Computed values

ZnAsS3 (C2/m), +1% biaxial strain in the (001) plane / PET-MAD-S 1.6+D3(BJ) (machine-learned potential) / volume 20.9 Å³/atom
GaSiCN (P3m1), on the lattice of AlSiCN / M06-HF / computed smallest direct gap 10.61 eV
Al3B3As4Sb2 (P3m1) / r²SCAN / lattice constant a 3.807 Å / lattice constant c 19.10 Å / density 4.546 g/cm³ / mean distance to the nearest neighbour 2.289 Å
In5P4Sb (Imm2) / r2SCAN+D4 / hole mass (harmonic mean over directions) 0.306 m_e
Bi4P2S3 (P-3m1) / r2SCAN+rVV10 (remark: doubtful) / hole mass (harmonic mean over directions) 1.468 m_e
YScO2H2 (P-4m2) / MS1 / hole mass (harmonic mean over directions) 1.703 m_e
LaIrZn (P-6m2) / OFR2 / volume 21.4 Å³/atom
InGaAlSb3 (Cm) / DFT-LDA / energy of formation -0.11 eV/atom
Nb3Mo (Immm) / HSE (remark: without LO-TO splitting) / top optical phonon 242 cm-1
Cs2KPdCl5F (Cm) / SevenNet-l3i5 (machine-learned potential) (remark: without LO-TO splitting) / top optical phonon 409 cm-1
BeCd3Te4 (P-43m) / SevenNet-l3i5 (machine-learned potential) / energy of formation -0.43 eV/atom
MnIn (P6/mmm), +2% uniaxial strain along [11-20], other dimensions held / DFT-LDA / density of states within about 0.2 eV of the Fermi level 1.252 states/eV per atom / spin polarisation near the Fermi level -54.52 % / largest spin moment on one atom 3.312 μB
Ti2NbMoSi4 (Pmm2) / HLE17 / density of states within about 0.2 eV of the Fermi level 0.650 states/eV per atom
AlIn2GaO4F4 (Cm) / HISS+SOC (remark: doubtful) / hole mass (harmonic mean over directions) 6.824 m_e
NbNiCuIn (F-43m), on the lattice of HfNiCuIn / GGA-PBEsol / density of states within about 0.2 eV of the Fermi level 0.597 states/eV per atom / mean Fermi velocity 3.481 10⁵ m/s / largest spin moment on one atom 0.000 μB
MnFe2Al3 (P4/mmm), at 8 GPa / PET-OMat-S (machine-learned potential) / lowest optical phonon at the zone centre (negative if imaginary) 178.2 cm⁻¹